DFT results

- Sb on In's site beside a vacancy of Se in free-standing monolayer InSe: rev-vdW-DF2 (remark: not checked against measurements) formation energy when neutral (from solid Sb, solid In and solid Se) 2.87 eV